Calculated properties

1. cubic Ni₃AuC (space group Pm3̄m, cubic), gallium-on-gold substitution (Ga_Au), 1 of 8 replaced: DFT (r2SCAN) (remark: doubtful) total spin magnetic moment of the cell 3.501 Bohr magnetons
2. rhombohedral YSc₂N (112̄0) (space group R3̄m, rhombohedral), d_slab = 8.1 Å: r2SCAN+D3(BJ)+SOC work function 3.1 eV
3. orthorhombic ordered Ga₀.₅Al₀.₅As₀.₅Sb₀.₅ (100) (space group Pmm2, orthorhombic), d_slab = 10.5 Å: PET-OMAD-S (machine-learned potential) surface formation energy 0.6 J/m²
4. rhombohedral La₄O (space group R3̄m, rhombohedral), chlorine-on-oxygen substitution (Cl_O), 1 of 7 replaced: DFT (PBEsol) lattice constant a 7.292 Å, c-axis length 8.950 Å, avg. dopant–NN distance (6 neighbors) 2.817 Å, atomic volume change ΔΩ/Ω0 3.740 %
5. tetragonal Sc₂InN₃ (100) (space group P4/nmm, tetragonal), d_slab = 6.4 Å: DFT (PBEsol) work function 3.6 eV
6. tetragonal ordered Ta₀.₅Nb₂.₅In (space group I4/mmm, tetragonal): DFT (PBEsol) volume per atom 18 A^3/atom
7. Cu2HfSe3 (space group P21/m): DFT (r2SCAN) (remark: doubtful) electron effective mass m* 0.87 m_e
8. monoclinic SrCa₂YPd (space group P2/m, monoclinic), gold-on-palladium substitution (Au_Pd), 1 of 6 replaced: vdW-DF3-opt1 DOS within ~0.4 eV of EF 0.946 states/eV per atom
9. Pb2TiNbO6 (space group P4/mmm), Zr substituting for Ti, 1 in 4: rev-vdW-DF2 DOS within ~0.4 eV of EF 0.298 states/eV per atom
10. stannite-type Cu₂CdGeTe₄, bismuth-on-tellurium substitution (Bi_Te), 1 of 16 replaced: DFT (PBEsol) computed energy gap between occupied and unoccupied states 0.000 eV
11. monoclinic ordered AgTe₀.₅S₁.₅ (space group Cc, monoclinic): DFT (r2SCAN) (remark: doubtful) hole eff. mass (directional harmonic avg.) 1.681 m_e
12. hexagonal Ta₃S₄ (space group P6₃/m, hexagonal): N12 DOS within ~0.4 eV of EF 0.407 states/eV per atom
13. tetragonal VWCr₂ (space group P4/mmm, tetragonal), bismuth-on-tungsten substitution (Bi_W), 1 of 8 replaced: hybrid DFT (HSE06) DOS within ~0.4 eV of EF 0.585 states/eV per atom
14. cubic IrRhZnSn (110) (space group F4̄3m, cubic), d_slab = 11.0 Å: DFT (LDA) work function 5.2 eV
15. monoclinic Pb₅Cd₂Se₂Te₅ (space group Cm, monoclinic), bromine-on-tellurium substitution (Br_Te) (site 2 of 5), 1 of 15 replaced: hybrid DFT (HSE06) computed widest band gap in the vicinity of the Fermi level 0.705 eV, computed energy gap between occupied and unoccupied states 0.000 eV
16. CsNaZnS₂, film, in (001) orientation,, approximately 8 Å thick, indexed in the ordered unit cell, with O on the outermost S sites: HSEsol computed energy band gap 3.1 eV